Calculated properties

| compound | space group | theory | density of electronic states g(E) within roughly 0.4 eV on either side of the Fermi level [states/eV per atom] |
|---|---|---|---|
| Ca$_{2}$Ge$_{3}$Ir$_{4}$Zn | C222 | HSE06 | 0.288 |